According to ωB97X-D3(BJ), the reactant complex of the protolysis reaction WOF4 + CH3CH(CH3)OH → WO(CH3CH(CH3)O)F3 + HF in the gas phase (calculated as a singlet) has a H-F distance (bond that the reaction forms) of 2.57 Å and a H-F Mayer bond order (bond that the reaction forms) of 0.00.
According to ωB97X-D3(BJ), the pre-reactive complex for the protonolysis reaction PtF6 + CH3SH → Pt(CH3S)F5 + HF in the gas phase (multiplicity = 3) has a H-F distance (bond that the reaction forms) of 1.11 Å and a H-F Mayer bond order (bond that the reaction forms) of 0.49.
According to ωB97X-D3(BJ), the gas-phase protolysis PtF6 + CH3SH → Pt(CH3S)F5 + HF has a H-F distance (new bond in the second product) of 0.93 Å and a H-F Mayer bond order (new bond in the second product) of 0.97.